## an isolated pair of neutral H and Sb atoms, lowest electronic state found, head-on collision, by centre-of-mass energy
scalar-relativistic r²SCAN results
remark: not checked against measurements
distance of closest approach r0 at E = 1 eV: 1.222 Å
distance of closest approach r0 at E = 3 eV: 1.144 Å
distance of closest approach r0 at E = 10 eV: 0.984 Å
distance of closest approach r0 at E = 30 eV: 0.777 Å
distance of closest approach r0 at E = 100 eV: 0.534 Å
distance of closest approach r0 at E = 300 eV: 0.3573 Å

## one extra Ru atom in amorphous SiC:H containing 42% H, charge q = 0, average of all cells
r2SCAN results
remark: the glass is a bond-switching model
net spin moment at the start of migration: 0 μ_B
closest-atom distance from Ru at the starting site for migration: 1.59 Å
strain energy of the glass in the initial state of migration: 4.80 eV

## an isolated pair of neutral Be and Mn atoms, lowest electronic state found, spin-unrestricted
scalar-relativistic r²SCAN results
remark: spin-contaminated, so the true ground state's may differ
net number of unpaired spins at a separation of 1.2 Å: 3
net number of unpaired spins at a separation of 1.3 Å: 3
net number of unpaired spins at a separation of 1.4 Å: 3
net number of unpaired spins at a separation of 1.5 Å: 3
net number of unpaired spins at a separation of 1.6 Å: 3
net number of unpaired spins at a separation of 1.8 Å: 5

## one copper atom incorporated on the tantalum sublattice of TaSi2 at 3.3 Å below the silicon-terminated (10-12) face
BEEF-vdW on rescaled rev-vdW-DF2 geometries results
remark: the same calculation in rev-vdW-DF2 missed its lab check on pure metals
substitutional formation energy E_form (Cu supplied by solid copper, Ta removed to solid tantalum): 2.77 eV
E_segr from a like site at 4.2 Å depth to this site (negative if exothermic): -0.62 eV

## amorphous In-Ga-Zn-O (In:Ga:Zn = 4:2:3), O atom (neighbours In at 2.05 Å (which has 4 O), In at 2.07 Å (6 O), In at 2.10 Å (5 O); 2.6 Å from the defect) at an O vacancy (charge 0; the missing O was bonded to 1 In, 1 Ga and 1 Zn; nearest metals Ga at 1.5 Å, Zn at 1.6 Å, In at 2.1 Å, In at 3.2 Å and In at 3.4 Å)
r²SCAN with half a core hole results
remark: such values missed their lab check; a learned potential made the glass
chemical shift of the O K absorption edge onset vs. the same atom with the defect absent: -0.32 eV
O K-edge XANES centroid shift (same atom, with defect minus without): -0.32 eV

## wurtzite GaN (P63mc), Zn on Ga's site, net spin 1 μB at charge 0 and 0 μB at charge -1
HISS results
mass-weighted atomic displacement between the relaxed 0 and -1 charge states: 2.46 amu^½ Å
largest atom displacement on changing charge state, 0/-1: 0.23 Å

## sinoite (Si2N2O), vacancy on the Si sublattice (VSi), total magnetization (μB): 1 for q = -1, 0 for q = -2, metastable minimum for q = -1
DD-r²SCAN results
remark: one charge is never the lowest (negative U); such values missed their lab check
lattice relaxation energy in charge state -1, starting from the relaxed structure of charge state -2: 1.17 eV
SHR in charge state -1, from the geometry of charge state -2: 17
effective phonon energy ħΩ in charge state -1, along the -1/-2 configuration coordinate: 62 meV
lattice relaxation energy in charge state -2, starting from the relaxed structure of charge state -1: 1.22 eV
SHR in charge state -2, from the geometry of charge state -1: 17
effective phonon energy ħΩ in charge state -2, along the -1/-2 configuration coordinate: 66 meV

## reaction NH* + O* → OH* + N* on Al-terminated γ-TiAl(110)
rev-vdW-DF2 results
N-H bond length in the transition state (breaking bond): 1.51 Å
d(H–O) at the transition state for the incipient bond: 1.12 Å
rigid-slab imaginary frequency at the first-order saddle point, given as a positive number: 511 cm^-1
q_Bader(ads) at the TS: -3.07 e
zero-point energy contribution to the forward activation barrier: -0.10 eV

## free-standing monolayer WSi2N4
dielectric-dependent range-separated hybrid r²SCAN results
calculated energy band gap: 3.26 eV

## a 5-layer stack of MoS2 in AbA BaB CbC BcB CbC stacking, sites lettered from the bottom, anions in capitals
rev-vdW-DF2 results
remark: not checked against measurements
mean electrostatic potential at the atomic positions in layer 2 referenced to that in layer 1 (bottom layer counted first): 10.3 mV
mean electrostatic potential at the atomic positions in layer 3 referenced to that in layer 2 (bottom layer counted first): 62.1 mV
mean electrostatic potential at the atomic positions in layer 4 referenced to that in layer 3 (bottom layer counted first): -0.4 mV
mean electrostatic potential at the atomic positions in layer 5 referenced to that in layer 4 (bottom layer counted first): -8.7 mV

## H-capped Si(111) (every first-layer Si bearing a single H), ordered monolayer of the alkene C14H25F3 (Si-H* + R-CH=CH2 → Si-CH2CH2R*, R = 12,12,12-trifluorododecyl), 3.91 molecules/nm², 2 per cell
rev-vdW-DF2 results
remark: not checked against measurements
grafting energy per molecule from the vapour onto the ungrafted surface (favourable when negative): -2.36 eV
reaction energy per unit area relative to the uncoated surface and gas-phase molecules (negative = favorable): -9.2 eV/nm²

## hydrogenated a-C containing 36 atom % H (C96H54 supercell), reaction C=C + H2O → C(OH)-CH of one molecule with one C=C bond, at one 1.34 Å bond picked as typical, with the attacked C bonded to 1 H and 2 C, and the double bond's other C to 1 H and 2 C at angles of 119° and 121° to the bond
rev-vdW-DF2 on r²SCAN+rVV10 geometries results
remark: not checked against measurements; the glass is a bond-switching model
energy of the pre-reaction complex relative to the gas-phase molecule and the bare glass: 0.19 eV

## amorphous oxide of In and Ga in the atomic ratio 3:1, 12 non-hydroxyl O atoms (those within 4 Å of the defect) at interstitial H (charge -1; as a hydroxyl; nearest metals In at 2.5 Å, In at 2.7 Å, In at 2.7 Å, In at 2.7 Å and In at 2.8 Å)
r2SCAN results
remark: not checked against measurements; a learned potential made the glass; it may ionize in a larger cell; metals trap two of the electrons, and in HSE06 such forms are almost never as stable as charge +1; without the cell's charged background, about 0.2 eV higher per unit of positive charge
average initial-state O 1s core-level binding energy shift relative to the same atoms in the defect-free structure: -0.05 eV

## amorphous SiO2 of ordinary density, built by bond switching, reaction Si-O + NH3 → Si-NH2 + H-O of one molecule with one Si-O bond, mean over 3 typical bonds
PBE0-D3(BJ) on r²SCAN+rVV10 geometries results
remark: barely checked against measurements; the glass is a bond-switching model; probably about 0.2 eV too low, to judge by coupled cluster on molecules; at some sites the attacked bond doesn't fully break; at some sites it includes the molecule's move from another atom, where it may react more easily
ETS − E(lowest state of the molecule beside the bond): 2.05 eV

## InGaZnO4 (P2/m, no. 10), Al–vacancy complex (AlGa–VO), Ga and Zn ordered in rows, charge 0, on the O site with 2 Ga at 1.88 to 2.15 Å and 2 Zn at 1.97 Å, atom: O with 1 Al at 1.76 Å, 2 Zn at 2.00 to 2.01 Å and 1 Ga at 2.23 Å, 1.8 Å from the defect
r2SCAN results
remark: the vacancy's electrons may be shared out unevenly
ground-state partial charge on oxygen from Bader analysis: -1.46 e
change in O Bader charge relative to the perfect crystal: -0.16 e

## gas-phase reaction Sb(NHtBu)3 → Sb(NH2)(NHtBu)2 + Me2C=CH2
r²SCAN-D4//PBE0-D3(BJ) results
remark: not checked against measurements
reaction enthalpy ΔHr at T = 298 K: 58.6 kJ mol⁻¹